rev-vdW-DF2 gives an ordered monolayer of the thiol C11H25NS (R-SH → RS* + H*, R = 11-aminoundecyl, H* on a surface anion) on adsorbate-free α-Al$_2$O$_3$(0001) (5.11 molecules/nm², 1 per cell) (remark: this kind of calculation missed its lab check; such tilts were far too large) a tail-group tilt (from surface normal) of 31 deg.
rev-vdW-DF2 gives an ordered monolayer of the phosphonic acid C6H2F5O3P (R-PO(OH)2 → RPO3H* + ½ H2, R = pentafluorophenyl) on adsorbate-free Cu(111) surface (3.04 molecules/nm², 1 per cell) (remark: this kind of calculation missed its lab check; such tilts were far too large) a tail-group tilt (from surface normal) of 45 deg.
rev-vdW-DF2 predicts that an ordered monolayer of the thiol C4H10S (R-SH → RS* + ½ H2, R = butyl) on adsorbate-free Ru(0001) surface (5.29 molecules/nm², 1 per cell) (remark: this kind of calculation missed its lab check; such tilts were far too large) has a tail-group tilt (from surface normal) of 12 deg.